DFT results

Within r2SCAN, Sc20Ir11 [Amm2] (without spin polarization) is found to have a volume per atom of 19.7 Å³ per atom. Within LDA, Ni2SbTe [P-6m2] is found to have a crystal density of 9.05 g/cm3, an E_hull (compound itself excluded from the hull) of 9 meV/atom and a N(E_F) of 0.58 per eV per atom. VTe4 [P4/mcc] was studied in r²SCAN+rVV10, where its highest magnetic moment on any atom equals 1.83 Bohr magnetons, its μ_0M_s equals 0.00 T and its energetic preference for ferromagnetism over the lowest-lying alternative ordering equals -56 meV per magnetic atom. Within HSE06, NaLaP2S6 [P-31c] is found to have a computed energy band gap of 3.53 eV. The (0001) surface of ilmenite-type ZnTiO3 [R-3] was studied in the study of adsorption in HSE06 (starting from r²SCAN's structures), where its ΔE_ads(H2O) at the HSE06 level equals -0.65 eV, its ΔE_ads(NH3) at the HSE06 level equals -0.74 eV and its HSE06 adsorption energy difference (H2O minus NH3) equals 0.09 eV. HfGa [Pbcm] was studied in r2SCAN, where its incompressibility equals 128 GPa. NiAs-type CuSn(10-10) [P63/mmc] was studied in r2SCAN, where its ΔE_ads of undissociated H2O at the r²SCAN level equals -0.20 eV. TaRuPd2(2 1 2) [P4/mmm] was studied in r2SCAN, where its surface energy equals 2.40 J/m². Within r²SCAN+rVV10, Ag7NiSb8S8 [P1] is found to have a total magnetic moment per atom of 0.00 μ_B/atom. Within r2SCAN, IrB3(10-12) [P63/mmc] is found to have a workfunction of 4.83 eV. Within r²SCAN+rVV10, sigma-phase Nb2Ir(2 2 1) is found to have a surface energy of 3.12 J/m². Within r²SCAN, against HSE06's band edges, an arsenic interstitial (As_i) in pyrochlore scandium pyrogermanate is found to have a donor ionization energy of 1.73 eV, an acceptor ionization energy ΔE_A from the valence band edge of 3.87 eV and a deepest defect level measured from the nearest band edge of 2.66 eV. Within r²SCAN+rVV10, Ag18Bi5HfSe18 [P1] is found to have a formation energy of -0.24 eV atom⁻¹. HfBe2 [P6/mmm] was studied in r2SCAN, where its incompressibility equals 131 GPa. Hg3Cd8TcTe12 [P1] was studied in r²SCAN+rVV10, where its incompressibility equals 43 GPa. The (110) surface of PbPo [Fm-3m] was studied in RPBE (remark: on (110), C nearest to Pb, O to Pb and Po), where its RPBE energy barrier for dissociative chemisorption of CO2(g) equals 3.106 eV, its final-state energy E_FS for CO2 dissociation (adjacent fragments, RPBE) equals 2.48 eV and its DFT-RPBE transition state energy for dissociative chemisorption of CO2 equals 3.11 eV.